SrCu2GeP [I4mm], on the lattice of SrPd2GeP | HSE | D(E) averaged from about 0.2 eV below to about 0.2 eV above E<sub>F</sub>: 0.215 states/eV per atom
Se<sub>3</sub>SnTeZr [No. 156] | vdW-DF3-opt2 | D(E) averaged from about 0.2 eV below to about 0.2 eV above E<sub>F</sub>: 0.147 states/eV per atom